First-principles data

near-interfacial O_i defect in an a-HfO2/a-InGaZn4O7 stack, 0.1 Å into a-InGaZn4O7 from interface 2, q = +2: 2 O neighbours, q = -2: 1 Ga + 1 Hf + 1 Zn neighbours by r2SCAN (remark: one site in one model; the glass itself may hold the carrier; not converged with the cell's size; the same calculation in HSE06 missed its lab check) => ε(0/-2) − E_VBM, a-InGaZn4O7 0.76 eV
cubic Cu (Fm-3m), Br bound to a monovacancy by r2SCAN (remark: not checked against measurements; the small cell strains the interstitial, raising its energy) => common logarithm of the vacancy content per matrix atom that puts half of the Br in Br–vacancy complexes at 100 °C -59.8, common logarithm of the vacancy content per matrix atom that puts half of the Br in Br–vacancy complexes at 400 °C -32.8, common logarithm of the vacancy content per matrix atom that puts half of the Br in Br–vacancy complexes at 800 °C -20.2
P3̅m1 HfS2 with Br at 1.7×10²¹ cm⁻³ on 5.56% of S sites, periodically doped bulk layered solid, neutral dopants, cell held at the pristine r2SCAN+rVV10 size and shape, no spin-orbit interaction by LAK on r2SCAN+rVV10 geometries (remark: not checked against measurements) => cell volume times rms matrix element of the dopant potential between conduction states separated by 0.76 Å⁻¹ and lying 0.17 eV from the band edge 21 eV Å³
one molybdenum adatom on a 1×1 commensurate silver overlayer two atomic layers thick on Pt(111) by transition-state theory on PBEsol (remark: not checked against measurements; the added element's arrangement is assumed; only a scale, as the barrier is under 3 kT) => per-path rate constant for hopping in the lowest-barrier direction at 25 °C 6.1e+11 s⁻¹, per-path rate constant for hopping in the lowest-barrier direction at 100 °C 7.2e+11 s⁻¹, per-path rate constant for hopping in the lowest-barrier direction at 250 °C 8.6e+11 s⁻¹, per-path rate constant for hopping in the lowest-barrier direction at 400 °C 9.6e+11 s⁻¹
rutile-structured TiO2 with 2 lanthanum substituted for titanium and 1 missing oxygen atom per 16 formula units, configuration: lowest energy found, geometry: stress-free, space group: P1, axes: ideal rutile with a ≤ b, single domain, 0 K, fixed strain by PBEsol (remark: the same calculation in r2SCAN+rVV10 missed its lab check; the rutile cell is partly reconstructed; the rutile cell can't hold a distortion that may lower it; a very soft mode makes the permittivity uncertain along one axis; the cell is polar, so this may be a frozen ferroelectric's response; undoped rutile TiO2 comes out much too soft) => average total (electronic + ionic) dielectric constant 112, static dielectric tensor component ε_aa 69.8, static dielectric constant along b 80.8, c-axis static dielectric constant 186
charge-compensated Gd-doped HfO2, space group Pbcn (No. 60), 6.25% cation-site doping, 1.56% of O sites vacant, epitaxially strained to the (001) plane of the polar phase at -2% biaxial strain, in its own lowest-energy orientation, single Hf30Gd2O63 SQS by HSE06 on r2SCAN+rVV10 geometries (remark: not checked against measurements) => ΔE vs. polar Pca21 film -11.0 meV per formula unit
tetragonal Ru2Al3 (I4/mmm), indium-on-aluminum substitution (InAl), lowest-energy inequivalent site, rich limits bounded by the elemental phases or spontaneous vacancy formation, competing compounds not considered by r2SCAN (remark: not checked against measurements) => dissolution energy of In from bulk In (Ru-rich) 0.39 eV, dissolution energy of In from bulk In (Al-rich) 1.66 eV
aqueous species Fe(C6H4O2)3³⁻, octahedral, sextet, ligand bound by 6 phenolic O; ligand, in any protonation state: catecholate by ωB97M-V/SMD//B3LYP-D4 with no outer waters => WBO(Fe–O, ligand phenolic) 0.29
beta-Ga2O3 (C2/m), Re on Ga's site, on the Ga site with 4 O neighbours at a mean 1.84 Å, net spin 0 μB at charge +4 and 1 μB at charge +3, in a metastable form at charge +3 by HSE06 => trap level E_t − E_v (4+/3+) 1.02 eV, trap depth E_c − E_t (4+/3+) 3.19 eV
H_i in a-In-La-O (In:La = 5:1), averaged over sites by HISS (remark: a learned potential made the glass; not checked against measurements; leaves out levels buried in the valence band, so may be too shallow; some of its traps are shallow in r2SCAN, and may ionise in a larger cell) => occupied single-particle defect level vs. conduction band minimum, q = -1, hydroxyl adjacent to two trapped electrons -1.44 eV
the reaction SiH2I2* → SiH2I* + I* on Si-terminated tetragonal MoSi2(112) precovered with 4.0 PF3 per nm², 1.24 nm² cell by harmonic transition-state theory on rev-vdW-DF2 (remark: this method missed its lab check on clean surfaces' barriers; the surface itself rearranges; the layer rearranges into a lower form than its reference; an adsorbed state may be short-lived; the layer has a lower arrangement that the search missed; counts from the reactant's rearranged layer; the top may be too high, as its layer is in a higher form than the reactant's; the search may have missed a lower arrangement of the layer; only an estimate, as no saddle converged) => log10 of the forward rate coefficient in s⁻¹ at 200 °C 7.4, log10 of the forward rate coefficient in s⁻¹ at 300 °C 8.1, log10 of the forward rate coefficient in s⁻¹ at 400 °C 8.6
antiferrodistortive SrTiO3, iridium-on-titanium substitution (IrTi), charge +1, spin 1, about C1 symmetry, nucleus: Sr with 12 O at 2.64 to 2.87 Å, 3.4 Å from the atom with the most spin by DD-PBE0 on HSE06 geometries (remark: some of the distortion may be the host's own; the sign means little, as η is near 1) => C_Q(⁸⁷Sr) -7.57 MHz
fourth intermediate in the aqueous cleavage of the Si-N bond of SiF3-N(SiH3)2 (a cluster model of silicon nitride) by acetic acid, 3 further explicit waters, etchant at 1 mol/L, associative path; at this point: adduct by B3LYP-D4/C-PCM => d(Si–N) for the bond to the leaving group 1.957 angstrom
monoclinic InGaZnO4 (P2/m), vacancy-gallium pair (VIn–GaZn), cation-ordered structure, In site coordinated by 6 O, average distance 2.19 Å, total magnetic moment 2 μB for q = +2 and 1 μB for q = +1 by r2SCAN (remark: the same atoms are lower as another defect; one charge would lose its carrier to a band; from an extrapolated curve; such barriers missed their lab check, and real ones can be far lower) => ΔE_b for electron capture, q = +2 (classical, from potential energy curves along the configuration coordinate) 0.60 eV, electron capture barrier from Marcus theory (initial charge state +2) 0.89 eV, classical hole trapping barrier from configuration-coordinate potential energy curves, defect charge +1 before capture 0.20 eV, Marcus-theory energy barrier to hole capture, initial charge +1 0.21 eV
surface reaction SiH2Cl2(ad) → SiHCl2(ad) + H(ad) on the Si termination of tetragonal WSi2(112) in the presence of preadsorbed Si (14.5 atoms per nm²), supercell area of 1.24 nm² by RPBE//rev-vdW-DF2 (remark: not checked against measurements; the surface itself rearranges; the layer rearranges into a lower form than its reference; an adsorbed state may be short-lived; the search may have missed a lower arrangement of the layer) => reaction energy for separately adsorbed reactants and products -1.03 eV
amorphous In-Ga oxide (In:Ga = 2:1), In atom (bonded to 5 O; 2.69 Å from the defect) at an O vacancy holding two H (charge +2; as one H on metal and a hydroxyl; the missing O was bonded to 4 In; nearest metals In at 2.1 Å, In at 2.2 Å, In at 2.5 Å, In at 2.6 Å and Ga at 3.6 Å) by r2SCAN (remark: such values missed their lab check, which had only other elements; a learned potential made the glass) => indium-115 quadrupolar coupling C_Q -166 MHz, EFG asymmetry parameter η 0.41